DFT results

According to r²SCAN, Sc5CAs2 (Pbam, No. 55) has a CIE L* of 62, an a* of 7, a colour coordinate b* of -10 and a C* (CIELAB color) of 12.
According to r²SCAN, Zr3Pd12Al (P4/mmm, No. 123) has a CIE L* of 84, an a* of -1, a colour coordinate b* of -1 and a C* (CIELAB color) of 1.
According to r²SCAN, Y6Ni2Ru (Immm, No. 71) has a CIE L* of 79, an a* of 1, a colour coordinate b* of 1 and a C* (CIELAB color) of 1.
According to r²SCAN, LaMgAu2Zn (I-4m2, No. 119) has a CIE L* of 83, an a* of -3, a colour coordinate b* of 11 and a C* (CIELAB color) of 11.
At the r²SCAN level, Sc5BSe4 (I4/m, No. 87) shows a CIE L* of 62, an a* of 0.00, a colour coordinate b* of 2 and a C* (CIELAB color) of 2.
At the r²SCAN level, Ni6PtSb (Fm-3m, No. 225) shows a CIE L* of 84, an a* of -1, a colour coordinate b* of 7 and a C* (CIELAB color) of 7.
At the r²SCAN level, Zr6IrZn (R-3, No. 148) shows a CIE L* of 83, an a* of -1, a colour coordinate b* of 5 and a C* (CIELAB color) of 5.
According to r²SCAN, CrFeNi2 (P4/mmm, No. 123) has a CIE L* of 86, an a* of -1, a colour coordinate b* of 2 and a C* (CIELAB color) of 2.
At the r²SCAN+U+rVV10 level, Cs2AgCuBr4Cl2 (I4/mmm, No. 139) shows a CIE L* of 50, an a* of -15, a colour coordinate b* of 31 and a C* (CIELAB color) of 34.
At the r²SCAN level, Zr6Zn23 (Fm-3m, No. 225) shows a CIE L* of 80, an a* of -4, a colour coordinate b* of 3 and a C* (CIELAB color) of 5.
According to r²SCAN, Nb5Rh6Ga (Immm, No. 71) has a CIE L* of 80, an a* of 2, a colour coordinate b* of 1 and a C* (CIELAB color) of 2.
At the r²SCAN level, BaNi2Sn2 (C2/m, No. 12) shows a CIE L* of 73, an a* of 2, a colour coordinate b* of 13 and a C* (CIELAB color) of 13.
According to r²SCAN, Pt4AuP (C2/c, No. 15) has a CIE L* of 77, an a* of 0.00, a colour coordinate b* of 3 and a C* (CIELAB color) of 3.
According to r²SCAN, Sr2AgSn3 (Pmm2, No. 25) has a CIE L* of 75, an a* of -5, a colour coordinate b* of 2 and a C* (CIELAB color) of 5.
At the r²SCAN level, Ca2RhGa12 (P4/mmm, No. 123) shows a CIE L* of 82, an a* of -3, a colour coordinate b* of -1 and a C* (CIELAB color) of 3.
According to r²SCAN, Mg6Ir2Pd (P-3m1, No. 164) has a CIE L* of 80, an a* of 4, a colour coordinate b* of 8 and a C* (CIELAB color) of 9.
At the r²SCAN level, Zr3NiPt2ZnIn2 (Amm2, No. 38) shows a CIE L* of 79, an a* of -2, a colour coordinate b* of 3 and a C* (CIELAB color) of 4.
According to r²SCAN, CaCuGa (C2/m, No. 12) has a CIE L* of 82, an a* of 1, a colour coordinate b* of 4 and a C* (CIELAB color) of 4.
At the r²SCAN level, ScPdGe (P-62m, No. 189) shows a CIE L* of 73, an a* of 3, a colour coordinate b* of 2 and a C* (CIELAB color) of 4.
According to r²SCAN, Ba2InSn6 (P-3m1, No. 164) has a CIE L* of 82, an a* of 0.00, a colour coordinate b* of 1 and a C* (CIELAB color) of 1.
According to r²SCAN, MgRuAl11 (C2/m, No. 12) has a CIE L* of 88, an a* of 0.00, a colour coordinate b* of 0.00 and a C* (CIELAB color) of 0.00.
According to r²SCAN, La3Pd8Ag (R3m, No. 160) has a CIE L* of 77, an a* of 1, a colour coordinate b* of 0.00 and a C* (CIELAB color) of 1.
According to r²SCAN, Lu2CH2 (P-3m1) has a CIE L* of 66, an a* of -4, a colour coordinate b* of 10 and a C* (CIELAB color) of 10.
At the r²SCAN level, Co2Pd (I4/mmm, No. 139) shows a CIE L* of 85, an a* of 0.00, a colour coordinate b* of 7 and a C* (CIELAB color) of 7.
At the r²SCAN level, Ba2IrPtSn4 (Amm2, No. 38) shows a CIE L* of 70, an a* of 2, a colour coordinate b* of 1 and a C* (CIELAB color) of 2.
According to r²SCAN, Zr6C2NS3 (C2/m, No. 12) has a CIE L* of 72, an a* of 4, a colour coordinate b* of 11 and a C* (CIELAB color) of 12.
According to r²SCAN, inverse perovskite Ti3InN has a CIE L* of 77, an a* of -2, a colour coordinate b* of -3 and a C* (CIELAB color) of 4.
At the r²SCAN+rVV10 level, CaZrBi (P4/nmm, No. 129) shows a CIE L* of 66, an a* of 1, a colour coordinate b* of -7 and a C* (CIELAB color) of 7.
At the r²SCAN+rVV10 level, Ca2RhGa (R3m) shows a CIE L* of 76, an a* of 5, a colour coordinate b* of -4 and a C* (CIELAB color) of 7.
According to r²SCAN, Ag2Zn4Al3 (C2/m, No. 12) has a CIE L* of 91, an a* of 1, a colour coordinate b* of -2 and a C* (CIELAB color) of 2.
At the r²SCAN level, Cu5Au4 (P-1, No. 2) shows a CIE L* of 83, an a* of 1, a colour coordinate b* of 9 and a C* (CIELAB color) of 9.
At the r²SCAN level, ScTiAu4Ga2 (P4/mmm, No. 123) shows a CIE L* of 80, an a* of 0.00, a colour coordinate b* of 7 and a C* (CIELAB color) of 7.